AuMg4Zn3 (space group R-3m), (10-10) facet, 4.0 Å film / DFT-HSE06 (remark: doubtful: it includes the strain energy of another functional's geometry) / γ_surf: 0.90 J/m²
NiSe4Y5 (space group I4/m), (100) facet, 8.9 Å film / r²SCAN+rVV10 / γ_surf: 1.23 J/m²
Ni3GeSe4 (space group I-42m) / DFT-r2SCAN / unit-cell parameter a: 5.402 angstrom / c: 10.81 angstrom / mass density: 5.946 g/cm3 / average distance from each atom to its closest neighbor: 2.320 angstrom / shortest nearest-neighbor distance: 2.299 angstrom
ordered Cd0.25Zn0.75S0.75Se0.25 (space group Cm) / Stillinger-Weber (force field) / Voigt–Reuss–Hill shear modulus: 35.91 GPa / E_Hill: 93.82 GPa / Poisson's ratio (Voigt–Reuss–Hill average): 0.306 / isotropic aggregate VP: 5.290 km/s / polycrystalline shear wave velocity: 2.794 km/s / Debye temperature from elastic constants: 332.8 K
ordered SrZn2In0.5Al1.5 (space group P-4m2), Vac_Zn^× center (site 2 of 3), 30-atom cell, from the pure elements / rev-vdW-DF2 (remark: doubtful: it includes the strain energy of another functional's geometry) / defect formation energy: 1.15 eV
AgAuSn (space group F-43m), (110) facet, 9.0 Å film / DFT-HSE06 / theoretical band-gap energy: 0.00 eV
AsGa3NP (space group Imm2), (010) facet, 7.4 Å film / DFT-HSE06 / theoretical band-gap energy: 0.79 eV
FrAuCl3 (space group I4/mmm), Te substituting for Cl (site 1 of 2), 1 in 24 / r²SCAN+D3(BJ)-ATM / total spin moment per cell: 1 μB / largest local spin magnetic moment μ_spin: 0.474 μB
Ag2GeS2Se (space group Cmc2_1), (100) facet, 5.9 Å film / HSE12s / theoretical band-gap energy: 2.61 eV
Ca2IrPt3Si4 (space group P-4m2), Vac_Ca^× center, 30-atom cell / DFT-PBEsol / density of electronic states g(E) within roughly 0.4 eV on either side of the Fermi level: 0.373 states/eV per atom
Au3Cr2FeHf3Si6 (space group F222) / SOGGA / theoretical band-gap energy: 0.00 eV
cadmium silicon phosphide chalcopyrite, Mn_Cd center, 1 in 10 / r²SCANh / theoretical largest gap near EF: 1.950 eV / theoretical HOMO-LUMO energy gap ΔEHL: 1.950 eV / total spin moment per cell: 5 μB / largest local spin magnetic moment μ_spin: 4.367 μB [measured: undoped CdSiP2 (chalcopyrite, I-42d): band gap 2.1 eV (77 K, pseudodirect)]
AgAl7 (space group R-3m), (11-20) facet, 4.3 Å film / DFT-PBEsol / γ_surf: 1.12 J/m²
Pb3S2Se (space group Cm), neutral S-on-Pb antisite (site 6 of 6), 36-atom cell / DFT-HSE06 / theoretical largest gap near EF: 0.783 eV / theoretical HOMO-LUMO energy gap ΔEHL: 0.783 eV
Ge2SrZn2 (space group P4/nmm) / DFT (LDA) / density of electronic states g(E) within roughly 0.2 eV on either side of the Fermi level: 0.261 states/eV per atom
IrNi5 (space group C2/m), (100) facet, 15.0 Å film / DFT-HSE06 (remark: doubtful: the cells may be in different spin or electronic states, so their differences needn't come from the stated change) / magnetic moment: 0.94 Bohr magnetons per atom
In8Se, thin (100)-oriented layer, about 11 Å thick, with Al for the outermost In / DFT-r2SCAN (remark: doubtful) / work function: 4.18 eV
In3N2P (space group Imm2) / r²SCAN+D4 / theoretical band-gap energy: 0.00 eV
CoMoRh2 (space group I4/mmm), (100) facet, 5.6 Å film / DFT-r2SCAN / density of electronic states g(E) within roughly 0.2 eV on either side of the Fermi level: 1.101 states/eV per atom / spin polarization around the Fermi energy: -2.92 % / largest local spin magnetic moment μ_spin: 2.124 μB
Al2H2O10SeTe (space group C2) / DFT-PBEsol / max. Γ phonon freq. (computed cell): 3593 cm^-1
Cu3Ni4Zn (space group I4/mmm), (100) facet, 4.0 Å film / DFT-r2SCAN (remark: doubtful) / density of electronic states g(E) within roughly 0.2 eV on either side of the Fermi level: 0.807 states/eV per atom
AuCa4Zn (space group P4/mmm), (101) facet, 10.5 Å film / DFT-r2SCAN / work function: 2.74 eV
CuGaPt2 (space group I4/mmm) / HSEsol / density of electronic states g(E) within roughly 0.4 eV on either side of the Fermi level: 0.207 states/eV per atom
Ag2Ba3Mg (space group P4/mmm) / SevenNet-l3i5 (machine-learned potential) / B0: 20 GPa